Simulation summary

A Mo atom (in Cl4MoO; bonded to O and 4 Cl, and to O of the surface) of reacted MoOCl4 (split into Cl3MoO (on O) and Cl (on Hf)) on non-crystalline HfO<sub>2</sub> carrying 6.7 OH per nm² of surface (adsorbed at a surface density of 0.84 × 10¹⁴ per cm²) was studied in r2SCAN on r2SCAN+rVV10 geometries (remark: one small patch, and a learned potential made the glass; other products may be lower), where its Bader effective charge of molybdenum in the ground state equals 2.50 e.
the gas-phase reaction RuCp(dmpd) → RuCp + dmpd (dmpd: 2,4-dimethylpentadienyl) was studied in a collision-limit estimate on ωB97M(2)//PBE0-D3(BJ) (remark: not checked against measurements; far from the other functionals), where its log10 of an upper bound on the high-pressure rate constant in s⁻¹ at 200 °C equals -40.4, its log10 of an upper bound on the high-pressure rate constant in s⁻¹ at 300 °C equals -29.7 and its log10 of an upper bound on the high-pressure rate constant in s⁻¹ at 400 °C equals -22.2.
The mean line of the regular Si atoms inside the amorphous SiO2 in a stack of amorphous Hf0.5Zr0.5O2 on amorphous SiO2 was studied in HSE06 ΔSCF (remark: one small model of the interface), where its Si 2p core level to amorphous Hf<sub>0.5</sub>Zr<sub>0.5</sub>O<sub>2</sub> VBM energy separation (calibrated to one measured peak) equals 100.14 eV.
Within PBE0-D3(BJ), gaseous AlMe2(OEt) is found to have a distance from the central Al to the ligand C atom of 1.944 Å, a distance from the central Al to the ligand O atom of 1.698 Å, an intrinsic atomic orbital charge on the central Al of 1.26 e and a Bader partial charge on the Al centre of 2.36 e.
Within DFT-r2SCAN, the (0 0 1) surface plane of tantalum trialuminide (TaAl<sub>3</sub>) (No. 139) (D022 structure, 17.0 Å slab, relaxed in the 1×1 cell, cut between atomic planes 2.12 Å apart, with Al outermost on one side and Ta and Al on the other, on the side cut with Ta and Al outermost, for the Ta atom 0.33 Å below the outermost atom) is found to have an atomic displacement along the outward surface normal from the bulk-truncated position of -0.06 Å, an in-plane shift Δr<sub>∥</sub> from the bulk lattice site of 0.00 Å, a Bader charge of -1.10 e and a minimum Ta-Al distance of 2.73 Å.
Within rev-vdW-DF2, the reaction Mo((CH3)3CN)2(N(CH3)2)(NH)* → Mo((CH3)3CN)2(N(CH3)2)* + NH* on Mo/N-terminated β-Mo2N(001) is found to have a breaking Mo-N bond distance at the TS of 2.84 Å, a rigid-slab imaginary frequency at the first-order saddle point, given as a positive number of 221 cm-1, a net QTAIM charge on the adsorbate in the transition state of -1.68 e and an E<sub>ZPE</sub>(TS) − E<sub>ZPE</sub>(IS) of 0.01 eV.
Within DFT-r2SCAN, an O vacancy with added 2 F near the interface of amorphous Al2O3 on bixbyite In2O3(001) (1.9 Å into the amorphous Al2O3 from interface 1) (remark: one site in one model; not checked against measurements) is found to have a binding energy against dissociation into 2 free F atoms (positive = bound), with charge 0 conserved of 12.36 eV.
a two-atom system of uncharged Cd and Te in free space (lowest-energy state found, zero impact parameter, as a function of c.m. collision energy) was studied in scalar-relativistic ωB97M-V (remark: not checked against measurements), where its apsis of the collision at 1 eV equals 2.121 Å, its apsis of the collision at 3 eV equals 1.984 Å, its apsis of the collision at 10 eV equals 1.760 Å, its apsis of the collision at 30 eV equals 1.513 Å, its apsis of the collision at 100 eV equals 1.235 Å and its apsis of the collision at 300 eV equals 0.991 Å.
SiF4 adsorbed on TiN(111), with a full layer of O in the places of the next N (coverage 1.08 per nm², intact) was studied in r2SCAN+rVV10 (remark: an idealized termination), where its net Bader charge of the adsorbate equals -0.02 e and its change in work function on adsorption (ΔΦ) equals 0.05 eV.
Within r2SCAN+rVV10 on rescaled rev-vdW-DF2 geometries, N(ads) on the (Al,Ir)-terminated (110) face of IrAl (2.0 nitrogen atoms per square nanometre, energetically most favourable site) (remark: the same calculation in rev-vdW-DF2 missed its lab check on pure metals) is found to have a ΔE_N = E(N*) + (3/2) E(H<sub>2</sub>, gas) − E(*) − E(NH<sub>3</sub>, gas) of 1.17 eV.
Within TASK, an N vacancy near the SiO<sub>2</sub>/polar-GaN interfaces (1.3 Å from the SiO<sub>2</sub>/Ga-face GaN(0001) interface (interface 1), on the GaN side) (remark: one site in one model; the defect moves or rebonds away from this site; includes a wider rearrangement of the stack; its rebonding leaves an atom further out short of a bond; the same calculation in HSE06 missed its lab check) is found to have a trap energy E<sub>T</sub> − E<sub>V</sub> for the +3/+1 transition, with respect to the GaN valence band of 1.33 eV.
Ba<sub>2</sub>Cu<sub>3</sub>P<sub>4</sub> (No. 72) (r2SCAN-optimized geometry with lattice parameters c < a < b) was studied in r2SCAN + Boltzmann transport with a constant mean free path (remark: this method missed its lab check), where its ordinary low-field Hall coefficient R<sub>H</sub> for B ∥ a at 295 K (negative for electrons) equals 8.96 ×10⁻¹⁰ m³/C, its weak-field ordinary Hall coefficient at 295 K with the magnetic field along the b axis equals 9.29 ×10⁻¹⁰ m³/C, its low-field ordinary Hall coeff. (295 K, B ∥ c, n-type negative) equals 11.1 ×10⁻¹⁰ m³/C and its directionally averaged low-field Hall coefficient R<sub>0</sub> at T = 295 K equals 9.79 ×10⁻¹⁰ m³/C.
Within LAK on r2SCAN geometries, an O atom (bonded to 2 In and 1 Zn; to 2 In and 2 Zn without the defect; 1.79 Å from the defect) at an O vacancy (charge 0; the missing O was bonded to 3 In and 1 Ga; nearest metals In at 1.9 Å, In at 2.0 Å, In at 2.5 Å, Ga at 2.5 Å and Ga at 2.9 Å) in amorphous-phase InGaZnO<sub>4</sub> (remark: such values missed their lab check; a learned potential made the glass) is found to have a nuclear quadrupole coupling constant C_Q of ¹⁷O of 3.84 MHz.
Within r2SCAN+rVV10, the reaction In-O + HF → In-F + H-O of one molecule with one In-O bond in vitreous In<sub>2</sub>O<sub>3</sub> (one bond chosen as representative, 2.14 Å long, coordination 6 O at the attacked In and 3 In at the leaving O, angles to the bond at that O 100° and 118°) (remark: a learned potential made the glass; the molecule falls apart with no barrier; the attacked bond doesn't fully break) is found to have a calculated Γ–Γ gap of the periodic cell in the product configuration of 1.00 eV.
Within DFT-HSE06, hydrogen interstitial (H_i) in amorphous Ga-Zn oxide with Ga:Zn = 2:1 (mean over 5 sites with 2 Ga around the site, Fermi level at the conduction band minimum, against ½H2) (remark: a learned potential made the glass; not checked against measurements) is found to have a formation energy E<sub>f</sub> of the -1 charge state (-1 state restricted to the hydride) of 0.53 eV.
Within r2SCAN+rVV10, a free-standing ZrO<sub>2</sub> slab (parent phase: polar orthorhombic Pca21, orientation: (101), cation layers: 8) (c as the polar axis, biaxial strain of +3%, no adsorbates) (remark: not checked against measurements; includes the effect of the field from its faces' net charge; it may have no barrier to the lower form; only metastable) is found to have a surface excess energy per unit area, averaged over both sides and referenced to the equally strained crystal of 1.875 J/m², an E − E<sub>bulk</sub>(monoclinic P21/c, unstrained) of 672.7 meV per cation and an E<sub>rel</sub> with respect to the lowest minimum located for this film of 7 meV per cation.
Within DFT (LDA), tetragonal (P42/nmc) ZrO2 with Er on 6.25% of the cation sites and compensating vacancies on 1.56% of the O sites (clamped to the polar phase's (001) plane at 0% biaxial strain, in its own lowest orientation, one quasi-random Zr30Er2O63 cell) (remark: the same calculation in r2SCAN+rVV10 missed its lab check) is found to have a mean static relative permittivity at constant strain of 40.6, a static permittivity normal to the film at fixed strain, with its fourfold axis in the film's plane of 50.3, a minimum principal value of the static relative permittivity tensor at fixed strain of 21.6, a middle eigenvalue of the static dielectric tensor at fixed strain of 47.1 and a highest principal static k value at fixed strain of 53.2.
Within ωB97M-V//ωB97X-D3(BJ), the reaction GeClI(g) → GeCl(g) + I(g) (remark: not checked against measurements) is found to have a bond cleavage energy at 0 K of 2.65 eV.
Intact adsorbed acetylacetone (enol) on bare (111)-oriented copper surface (adsorbed at a surface density of 1.14 × 10¹⁴ per cm²) was studied in r2SCAN on r2SCAN+rVV10 geometries, where its Φ (with adsorbate) equals 3.67 eV.
Within r2SCAN+rVV10, a shorted capacitor of tetragonal (P4mm) BaTiO3 (001) between SrO-ended SrRuO3(001) electrodes (17 cation planes thick, ending in TiO2, at -0.6% biaxial strain, cubic perovskite SrRuO3 strained to fit the film, abrupt single-domain model, planes counted from the interface that the polarization points away from) (remark: not checked against measurements) is found to have an average Bader charge of the cations in cation plane 13 of 2.30 e, an average Bader charge of the cations in cation plane 14 of 1.56 e, an average Bader charge of the cations in cation plane 15 of 2.30 e, an average Bader charge of the cations in cation plane 16 of 1.56 e and an average Bader charge of the cations in cation plane 17 of 2.29 e.
Within a collision-limit estimate on CCSD(T)//PBE0-D3(BJ) with Lindemann falloff, the gas-phase reaction Al(C2H5)F2 → AlF2 + C2H5 (remark: not checked against measurements) is found to have a log₁₀ k<sub>ub</sub> (s⁻¹), upper bound at T = 300 °C and p(N<sub>2</sub>) = 100 Pa of -10.9.
Within harmonic transition-state theory on rev-vdW-DF2, the reaction BN* → B* + N* on Si-terminated tetragonal WSi2(112) (remark: this method missed its lab check on barriers; the surface itself rearranges) is found to have a log10(k<sub>1</sub>/s⁻¹), forward step, T = 200 °C of -1.0, a log10(k<sub>1</sub>/s⁻¹), forward step, T = 300 °C of 1.4 and a log10(k<sub>1</sub>/s⁻¹), forward step, T = 400 °C of 3.1.
A Zn atom (bonded to 4 O at 1.93 to 2.03 Å) in amorphous In-Zn oxide (In:Zn = 1:5) (defect-free, quenched sample 1) was studied in LAK on r2SCAN geometries (remark: such values missed their lab check; a learned potential made the glass), where its electric quadrupole interaction constant C_Q(⁶⁷Zn) equals 24.4 MHz.
H2 adsorbed on bare Mo(110) (coverage 0.89 per nm², intact) was studied in vdW-DF2 (remark: the same calculation in r2SCAN+rVV10 missed its lab check; at best metastable, as a reacted form is lower in r2SCAN+rVV10), where its E<sub>ads</sub> (negative for stable adsorption) equals -0.14 eV.